HSE06 + spin-orbit coupling predicts that the In0.1875Al0.75Ga0.0625As0.9375P0.0625/aluminum arsenide heterojunction grown on GaAs(110) has a band offset CBM(AlAs) − CBM(In0.1875Al0.75Ga0.0625As0.9375P0.0625) of -0.0388 eV, a band offset VBM(In0.1875Al0.75Ga0.0625As0.9375P0.0625) − VBM(AlAs) of 0.220 eV, a calculated energy gap of In0.1875Al0.75Ga0.0625As0.9375P0.0625 of 1.79 eV and a calculated energy gap of AlAs of 1.97 eV.
r2SCAN+rVV10 gives Pm-3m TiTc(100) on Pmn21 Ag3PS4(100), fit 2 (remark: this method failed a lab check: work of separation) a work of separation per unit area of 3.87 J/m².